DFT results

According to HSE06, an interstitial cadmium atom (Cd_i) in silicon-I (charge +1, spin 1/2, about Td symmetry, nucleus: Si with 4 Si at 2.35 to 2.36 Å, 4.55 Å from the atom with the most spin, mean of 12 alike) (remark: this charge is never the stable one; probably depends on the cell's size; the isotropic part lacks core polarization) has an isotropic part of the ²⁹Si hyperfine tensor of -2.06 MHz and an anisotropic ²⁹Si hyperfine constant b (A∥ = a + 2b) of -0.83 MHz.